Within r²SCAN, GeSi5 (P2/m) (at 3 GPa) is found to have a calculated direct band gap of 0.841 eV. Within r2SCAN+rVV10, SnHfS4 (P2/m) (remark: without LO-TO splitting) is found to have a highest phonon wavenumber at q = 0 (without LO–TO splitting) of 334 1/cm. Within GGA-PBE, L12 Cu3Au (Pm-3m) is found to have a cell length a of 3.782 angstrom, a theoretical density of 11.90 g/cc and an average nearest-neighbor distance ⟨dNN⟩ of 2.674 angstrom. In the lab, it shows a = 3.748 Å (Cu3Au I, 291 K, X-ray diffraction). GeTiO4 (F-43m) was studied in B3LYP, where its calculated direct band gap equals 6.269 eV.